Computed values

With DFT (PBEsol), we obtain for rhombohedral Pt₃SO₃ (#167) (remark: doubtful: the cell and its end members may not have kept one structure) an excess enthalpy over a mechanical mixture of Pm3̄n Pt₃O₄ and Pm3̄n Pt₃S₄ of 50.92 meV atom⁻¹.